Calculated properties

## cubic SrAmHfTiO6 (F-43m, #216)
r2SCAN+U results
CIELAB lightness L*: 45
a* coordinate in CIELAB color space: -2
CIE b*: -7
C* (CIELAB color): 7